| crystal | symmetry | theory | γ_surf [J/m²] |
|---|---|---|---|
| AlN₆W₃(0001) | P6₃/mcm | r²SCAN | 1.3 |
| CoZn₃(0001) | P6₃/mmc | r2SCAN+rVV10 | 1.3 |